Calculated properties

When the In5Co (100) surface in I4/mcm, no. 140 (film thickness 6.9 Å) is calculated with SevenNet-0 (machine-learned potential), the surface energy σ is 0.3 J/m2.
When the (001) surface of EuNiSi2 in Cmcm (6.0 Å film) is calculated with DFT-r2SCAN (remark: not the ground state), the surface energy σ is 1.4 J/m2.